First-principles data

[r2SCAN with spin–orbit coupling] hexagonal MoW₂Te₆ [P6̄m2, #187]: energy separation of the spin-split valence bands = 550 meV
[r2SCAN with spin–orbit coupling] trigonal Mo₂WTe₄Se₂ [P3m1, #156]: energy separation of the spin-split valence bands = 490 meV